{"formula": "hexagonal Ti2AlC", "sg": "P6_3/mmc", "case": "F at a vacancy trap on the C sublattice", "xc": "PBEsol on rescaled r2SCAN geometries", "remark": "not checked against measurements", "log10 of the vacancies per host atom needed to trap half of the F (100 °C)": -18.8, "log10 of the vacancies per host atom needed to trap half of the F (400 °C)": -10.5, "log10 of the vacancies per host atom needed to trap half of the F (800 °C)": -6.6}
{"formula": "orthorhombic Mo2C", "sg": "Pbcn", "case": "F at a vacancy trap on the Mo sublattice", "xc": "RPBE on rescaled r2SCAN geometries", "remark": "not checked against measurements", "log10 of the vacancies per host atom needed to trap half of the F (100 °C)": -31.7, "log10 of the vacancies per host atom needed to trap half of the F (400 °C)": -17.5, "log10 of the vacancies per host atom needed to trap half of the F (800 °C)": -10.9}